r2SCAN+rVV10 gives monoclinic PtSe4 (P21/c, monoclinic) a stiffness coefficient c46 of -2.4 GPa.

r2SCAN+rVV10 gives CH3KN2O (Pbca) a stiffness coefficient c44 of 13.8 GPa, a stiffness coefficient c55 of 17.6 GPa and a stiffness coefficient c66 of 14.0 GPa.

DFT-r2SCAN predicts that Bi6VO12 (R-3) has a stiffness coefficient c11 of 123 GPa, a stiffness coefficient c12 of 73.5 GPa, a stiffness coefficient c13 of 49.8 GPa, a stiffness coefficient c33 of 183 GPa, a stiffness coefficient c44 of 27.6 GPa and a stiffness coefficient c14 of 14.9 GPa.

DFT-r2SCAN gives monoclinic BaGd2Si3O10 (P21/m, monoclinic) a stiffness coefficient c11 of 140 GPa, a stiffness coefficient c12 of 68.0 GPa, a stiffness coefficient c13 of 68.0 GPa, a stiffness coefficient c22 of 117 GPa, a stiffness coefficient c23 of 53.3 GPa and a stiffness coefficient c33 of 218 GPa.

r2SCAN+rVV10 gives tetragonal SrHI (P4/nmm, tetragonal) a stiffness coefficient c11 of 65.1 GPa, a stiffness coefficient c12 of 16.2 GPa, a stiffness coefficient c13 of 18.8 GPa, a stiffness coefficient c33 of 16.7 GPa, a stiffness coefficient c44 of 20.1 GPa and a stiffness coefficient c66 of 26.0 GPa.

DFT-r2SCAN gives tetragonal V4Fe5Al (P4/mmm, tetragonal) a stiffness coefficient c11 of 217 GPa, a stiffness coefficient c12 of 41.9 GPa, a stiffness coefficient c13 of 52.9 GPa, a stiffness coefficient c33 of 282 GPa, a stiffness coefficient c44 of 107 GPa and a stiffness coefficient c66 of 117 GPa.

DFT-r2SCAN predicts that monoclinic Y3Ni2Ga4 (C2/m, monoclinic) has a stiffness coefficient c11 of 162 GPa, a stiffness coefficient c12 of 68.1 GPa, a stiffness coefficient c13 of 45.3 GPa, a stiffness coefficient c22 of 165 GPa, a stiffness coefficient c23 of 68.5 GPa and a stiffness coefficient c33 of 139 GPa.

r2SCAN+rVV10 predicts that monoclinic BaMnSe3 (C2/c, monoclinic) has a stiffness coefficient c44 of 0.6 GPa, a stiffness coefficient c55 of 10.3 GPa, a stiffness coefficient c66 of 22.6 GPa, a stiffness coefficient c15 of -0.1 GPa, a stiffness coefficient c25 of -0.2 GPa and a stiffness coefficient c35 of 10.4 GPa.

DFT-r2SCAN gives tetragonal Sr2PdPt3Zn4 (P-4m2, tetragonal) a stiffness coefficient c11 of 133 GPa, a stiffness coefficient c12 of 57.2 GPa, a stiffness coefficient c13 of 91.1 GPa, a stiffness coefficient c33 of 136 GPa, a stiffness coefficient c44 of 33.2 GPa and a stiffness coefficient c66 of 25.2 GPa.

DFT-r2SCAN predicts that Sr2AgAu (Amm2) has a stiffness coefficient c11 of 58.8 GPa, a stiffness coefficient c12 of 29.4 GPa, a stiffness coefficient c13 of 28.1 GPa, a stiffness coefficient c22 of 51.0 GPa, a stiffness coefficient c23 of 23.8 GPa and a stiffness coefficient c33 of 55.7 GPa.

DFT-r2SCAN predicts that monoclinic Sr2In3Ge2 (C2/m, monoclinic) has a stiffness coefficient c46 of 2.3 GPa.

DFT-r2SCAN gives monoclinic CuP2S6 (C2/c, monoclinic) a stiffness coefficient c11 of 42.7 GPa, a stiffness coefficient c12 of 33.0 GPa, a stiffness coefficient c13 of 17.4 GPa, a stiffness coefficient c22 of 40.3 GPa, a stiffness coefficient c23 of 18.0 GPa and a stiffness coefficient c33 of 50.7 GPa.

DFT-r2SCAN predicts that monoclinic Ag2SeO3 (P21/c, monoclinic) has a stiffness coefficient c46 of -1.6 GPa.

r2SCAN+rVV10 gives monoclinic C2H7NO3S (P21/c, monoclinic) a stiffness coefficient c46 of 0.0 GPa.

DFT-r2SCAN gives tetragonal SrMg2Ir4Si4 (I-42m, tetragonal) a stiffness coefficient c11 of 233 GPa, a stiffness coefficient c12 of 78.6 GPa, a stiffness coefficient c13 of 117 GPa, a stiffness coefficient c33 of 268 GPa, a stiffness coefficient c44 of 66.0 GPa and a stiffness coefficient c66 of 50.8 GPa.

r2SCAN+rVV10 gives rhombohedral UO2F2 (R-3m, rhombohedral) a stiffness coefficient c11 of 187 GPa, a stiffness coefficient c12 of 101 GPa, a stiffness coefficient c13 of 7.8 GPa, a stiffness coefficient c33 of 17.8 GPa, a stiffness coefficient c44 of 15.4 GPa and a stiffness coefficient c14 of 6.0 GPa.

DFT-r2SCAN gives tetragonal ScZr4In5 (P4/mmm, tetragonal) a stiffness coefficient c11 of 157 GPa, a stiffness coefficient c12 of 52.5 GPa, a stiffness coefficient c13 of 71.7 GPa, a stiffness coefficient c33 of 138 GPa, a stiffness coefficient c44 of 78.1 GPa and a stiffness coefficient c66 of 35.6 GPa.

DFT-r2SCAN predicts that orthorhombic Ir2PdZn8 (Immm, orthorhombic) has a stiffness coefficient c44 of 53.8 GPa, a stiffness coefficient c55 of 75.6 GPa and a stiffness coefficient c66 of 11.7 GPa.

r2SCAN+U gives rhombohedral MgCr3(SO4)6 (R3, rhombohedral) a stiffness coefficient c15 of 1.5 GPa.

DFT-r2SCAN gives tetragonal Nb4CrSi3 (I4/mcm, tetragonal) a stiffness coefficient c11 of 355 GPa, a stiffness coefficient c12 of 122 GPa, a stiffness coefficient c13 of 92.3 GPa, a stiffness coefficient c33 of 364 GPa, a stiffness coefficient c44 of 90.6 GPa and a stiffness coefficient c66 of 141 GPa.

DFT-r2SCAN predicts that hexagonal TbRhSn (P-62m, hexagonal) has a stiffness coefficient c11 of 176 GPa, a stiffness coefficient c12 of 81.8 GPa, a stiffness coefficient c13 of 102 GPa, a stiffness coefficient c33 of 132 GPa and a stiffness coefficient c44 of 53.2 GPa.

DFT-r2SCAN gives Hf3Mn2Si4 (C2/m) a stiffness coefficient c46 of 6.8 GPa.

r2SCAN+rVV10 gives triclinic C6H3N2SBr (P-1, triclinic) a stiffness coefficient c24 of 1.7 GPa, a stiffness coefficient c25 of 0.3 GPa, a stiffness coefficient c26 of 4.5 GPa, a stiffness coefficient c34 of -0.3 GPa, a stiffness coefficient c35 of -5.2 GPa and a stiffness coefficient c36 of 3.2 GPa.

DFT-r2SCAN gives tetragonal YSc9Zr2 (P4/mmm, tetragonal) a stiffness coefficient c11 of 90.5 GPa, a stiffness coefficient c12 of 31.3 GPa, a stiffness coefficient c13 of 46.5 GPa, a stiffness coefficient c33 of 78.8 GPa, a stiffness coefficient c44 of 40.4 GPa and a stiffness coefficient c66 of 44.5 GPa.

DFT-r2SCAN gives orthorhombic VFe2Ir5 (Fmm2, orthorhombic) a stiffness coefficient c11 of 535 GPa, a stiffness coefficient c12 of 156 GPa, a stiffness coefficient c13 of 171 GPa, a stiffness coefficient c22 of 500 GPa, a stiffness coefficient c23 of 201 GPa and a stiffness coefficient c33 of 492 GPa.

r2SCAN+rVV10 gives monoclinic C8H11N3O4 (P21, monoclinic) a stiffness coefficient c46 of 2.1 GPa.

DFT-r2SCAN gives tetragonal Zr2TiPt9 (P4/mmm, tetragonal) a stiffness coefficient c11 of 367 GPa, a stiffness coefficient c12 of 187 GPa, a stiffness coefficient c13 of 187 GPa, a stiffness coefficient c33 of 366 GPa, a stiffness coefficient c44 of 134 GPa and a stiffness coefficient c66 of 135 GPa.

DFT-r2SCAN predicts that CuCl-IV has a stiffness coefficient c11 of 90.7 GPa, a stiffness coefficient c12 of 53.5 GPa and a stiffness coefficient c44 of 21.0 GPa.

DFT-r2SCAN gives monoclinic EuSbO4 (P21/c, monoclinic) a stiffness coefficient c11 of 222 GPa, a stiffness coefficient c12 of 96.4 GPa, a stiffness coefficient c13 of 86.6 GPa, a stiffness coefficient c22 of 295 GPa, a stiffness coefficient c23 of 109 GPa and a stiffness coefficient c33 of 305 GPa.

DFT-r2SCAN gives orthorhombic Zn3CrN4 (Pmn21, orthorhombic) a stiffness coefficient c44 of 61.0 GPa, a stiffness coefficient c55 of 63.4 GPa and a stiffness coefficient c66 of 63.3 GPa.

DFT-r2SCAN predicts that tetragonal Fe3Co (I4/mmm, tetragonal) has a stiffness coefficient c11 of 347 GPa, a stiffness coefficient c12 of 96.6 GPa, a stiffness coefficient c13 of 151 GPa, a stiffness coefficient c33 of 302 GPa, a stiffness coefficient c44 of 133 GPa and a stiffness coefficient c66 of 73.9 GPa.

DFT-r2SCAN gives Nb4BSe5 (C2/m) a stiffness coefficient c11 of 131 GPa, a stiffness coefficient c12 of 21.6 GPa, a stiffness coefficient c13 of 23.7 GPa, a stiffness coefficient c22 of 203 GPa, a stiffness coefficient c23 of 53.0 GPa and a stiffness coefficient c33 of 152 GPa.